Computed values

Within HISS, the (001) surface of FeCoNi (Pnma) (7.4 Å film) is found to have a work function Φ of 4.01 eV.
The (100) surface of AuLaO₃ (No. 11) (15.3 Å film) was studied in BEEF-vdW, where its electron affinity equals 2.79 eV.
NbHf₂SiC₄ (No. 26) was studied in mBEEF, where its N(E) within ~0.4 eV of EF equals 0.325 states/eV per atom.
A thin (110)-oriented layer of ZnNi₂Mo (about 7 Å thick, with Ti for the outermost Mo) was studied in DFT-LDA, where its work function Φ equals 4.15 eV.